gaseous GaMe2Cl, name: chlorodimethylgallium
functional: ωB97M-V//ωB97X-D3(BJ)
ionisation energy (vertical): 10.08 eV

gaseous MnCp(OH), name: (cyclopentadienyl)(hydroxo)manganese
functional: ωB97M-V//ωB97X-D3(BJ)
remark: not checked against measurements; spin-contaminated
ionisation energy (vertical): 8.01 eV

gaseous AlMe3(NMe3), name: trimethyl(trimethylamine)aluminium
functional: B2GP-PLYP-D3(BJ)//ωB97X-D3(BJ)
remark: not checked against measurements
ionisation energy (vertical): 8.80 eV
IP_ad: 7.75 eV

gaseous Si(tBu)Cl2, name: (tert-butyl)dichlorosilicon
functional: B2GP-PLYP-D3(BJ)//ωB97X-D3(BJ)
remark: not checked against measurements
ionisation energy (vertical): 8.04 eV
IP_ad: 6.99 eV
EA_v: 1.29 eV
vertical detachment energy of the anion: 2.86 eV

gaseous NtBu, name: tert-butylnitrene
functional: CCSD(T)//ωB97X-D3(BJ)
remark: not checked against measurements
ionisation energy (vertical): 10.11 eV
adiabatic ionization potential with rearrangement of the cation: 6.15 eV
EA_v: 0.14 eV
vertical detachment energy of the anion: 0.37 eV

gaseous RhMe(CO)2, name: dicarbonyl(methyl)rhodium
functional: CCSD(T)//ωB97X-D3(BJ)
remark: not checked against measurements
ionisation energy (vertical): 8.51 eV
IP_ad: 7.87 eV
EA_v: 1.00 eV
adiabatic electron affinity: 1.43 eV
vertical detachment energy of the anion: 1.84 eV

gaseous MgH2, name: magnesium dihydride
functional: r2SCAN-D4//ωB97X-D3(BJ)
remark: not checked against measurements
ionisation energy (vertical): 9.45 eV
adiabatic ionization energy (AIE) with the cation as a loose complex of fragments: 7.29 eV

gaseous CF2=CH, name: 2,2-difluorovinyl radical
functional: r2SCAN-D4//ωB97X-D3(BJ)
remark: not checked against measurements
ionisation energy (vertical): 10.46 eV
EA_v: 1.03 eV
vertical detachment energy of the anion: 2.35 eV

gaseous GeH2(CF3), name: dihydrido(trifluoromethyl)germanium
functional: ωB97M-V//ωB97X-D3(BJ)
remark: not checked against measurements
ionisation energy (vertical): 9.30 eV
IP_ad: 8.35 eV
EA_v: 1.69 eV
adiabatic electron affinity: 2.46 eV
vertical detachment energy of the anion: 3.07 eV

gaseous AlMe(SiH3), name: methyl(silyl)aluminium
functional: ωB97M-V//ωB97X-D3(BJ)
remark: not checked against measurements
ionisation energy (vertical): 6.91 eV
IP_ad: 6.06 eV
EA_v: 0.92 eV
adiabatic electron affinity: 1.42 eV
vertical detachment energy of the anion: 1.74 eV

gaseous Mo(NtBu), name: (tert-butylimido)molybdenum
functional: PBE0-D3(BJ)//ωB97X-D3(BJ)
remark: not checked against measurements; a ground state's spin is unsure
ionisation energy (vertical): 5.67 eV
IP_ad: 5.66 eV
EA_v: 0.49 eV
adiabatic electron affinity: 0.86 eV

gaseous TeO, name: tellurium monoxide
functional: B2GP-PLYP-D3(BJ)//ωB97X-D3(BJ)
remark: not checked against measurements
ionisation energy (vertical): 9.05 eV
IP_ad: 9.15 eV
EA_v: 1.44 eV
vertical detachment energy of the anion: 1.52 eV

gaseous GaMe2(OiPr), name: isopropoxodimethylgallium
functional: CCSD(T)//ωB97X-D3(BJ)
remark: not checked against measurements
ionisation energy (vertical): 9.63 eV
IP_ad: 8.84 eV
adiabatic electron affinity: 0.06 eV
vertical detachment energy of the anion: 0.99 eV

gaseous IrCl(CO)3, name: tricarbonylchloroiridium
functional: r2SCAN-D4//ωB97X-D3(BJ)
remark: not checked against measurements
ionisation energy (vertical): 9.18 eV
IP_ad: 9.09 eV
EA_v: 1.51 eV
adiabatic electron affinity: 1.83 eV
vertical detachment energy of the anion: 1.97 eV

gaseous InCl(OiPr), name: chloro(isopropoxo)indium
functional: CCSD(T)//ωB97X-D3(BJ)
remark: not checked against measurements
ionisation energy (vertical): 8.33 eV
EA_v: 2.35 eV
adiabatic electron affinity: 3.06 eV
vertical detachment energy of the anion: 3.53 eV

gaseous As(SH)2, name: bis(sulfanyl)arsenic
functional: CCSD(T)//ωB97X-D3(BJ)
remark: not checked against measurements
ionisation energy (vertical): 7.51 eV
IP_ad: 7.42 eV
EA_v: 1.04 eV
adiabatic electron affinity: 1.78 eV
vertical detachment energy of the anion: 2.06 eV

gaseous CH2ClBr, name: bromochloromethane
functional: B2GP-PLYP-D3(BJ)//ωB97X-D3(BJ)
ionisation energy (vertical): 10.75 eV
IP_ad: 10.44 eV

gaseous HfOF2, name: difluorooxohafnium
functional: r2SCAN-D4//ωB97X-D3(BJ)
remark: not checked against measurements
ionisation energy (vertical): 10.86 eV
IP_ad: 10.11 eV
EA_v: 1.94 eV
adiabatic electron affinity: 1.98 eV
vertical detachment energy of the anion: 2.11 eV

gaseous IrO2Cl2, name: dichlorodioxoiridium
functional: r2SCAN-D4//ωB97X-D3(BJ)
remark: not checked against measurements; the double hybrid and the other functionals disagree
ionisation energy (vertical): 9.76 eV
vertical detachment energy of the anion: 4.67 eV

gaseous La(SH)2, name: bis(sulfanyl)lanthanum
functional: PBE0-D3(BJ)//ωB97X-D3(BJ)
remark: not checked against measurements
ionisation energy (vertical): 5.80 eV
IP_ad: 5.62 eV
EA_v: 1.07 eV

gaseous SO2Cl, name: chlorodioxosulfur
functional: PBE0-D3(BJ)//ωB97X-D3(BJ)
remark: not checked against measurements
ionisation energy (vertical): 11.17 eV
IP_ad: 10.01 eV
EA_v: 3.03 eV
vertical detachment energy of the anion: 4.55 eV

gaseous Cp, name: cyclopentadienyl radical
functional: r2SCAN-D4//ωB97X-D3(BJ)
remark: not checked against measurements
ionisation energy (vertical): 8.32 eV
EA_v: 1.51 eV
vertical detachment energy of the anion: 1.87 eV

gaseous Cu(PH3), name: (phosphine)copper
functional: r2SCAN-D4//ωB97X-D3(BJ)
remark: not checked against measurements
ionisation energy (vertical): 6.22 eV
IP_ad: 6.11 eV
EA_v: 0.39 eV
electron affinity (adiabatic, anion in loosely held pieces): 0.70 eV
VDE (fragmented anion, loosely held together): 1.40 eV

gaseous CH2Br, name: bromomethyl radical
functional: PBE0-D3(BJ)//ωB97X-D3(BJ)
remark: not checked against measurements
ionisation energy (vertical): 8.81 eV
EA_v: 0.08 eV
adiabatic electron affinity: 0.73 eV
vertical detachment energy of the anion: 1.65 eV